Computed values

AgGaTeS in I212121
functional: B1WC
remark: doubtful: it includes the strain energy of another functional's geometry
alloy formation enthalpy from the I-42d parent compounds AgGaS2 and AgGaTe2: 38.93 meV atom⁻¹